Computed values

cubic Fe₃₁Ca in Fm3̄m by r2SCAN → magnetic moment per atom 2.56 μ_B/atom
Mn4Rh3Ga2 in P-1 by r2SCAN → average volume per atom 14.0 Å³ per atom
tetragonal Cu₃Zr₄As₈ in P4̄m2 by r2SCAN → average volume per atom 17.7 Å³ per atom
monoclinic TiHf₃N in C2/m, dilute Hg solute by r2SCAN → dilute heat of solution of Hg 0.91 eV, solution energy of Hg referenced to its chemical potential at saturation 1.36 eV, change in crystal volume on incorporating a single mercury impurity -1.6 Å^3